Simulation summary

Q: What does ωB97M-V/SMD//B3LYP-D4 with no outer waters give for aqueous-phase [Cu(H2O2)(O2)(H2O)4]+ (octahedral, triplet, ligand bound by 1 O and 1 OH, protonated at O and coordinated O; ligand, in any protonation state: peroxide) (remark: a ligand is largely a radical, so the oxidation state is only formal)?
A: The Wiberg bond order from Cu to the ligand's O is 0.37, the Wiberg bond order from Cu to the ligand's OH is 0.05, the lowest Wiberg bond order from Cu to water is 0.08 and the highest Wiberg bond order from Cu to water is 0.15.